Computed values

PBE linear response, Monte Carlo run on antiperovskite Co₃PdN, transition: Curie finished: Curie temperature from linear response = 835 K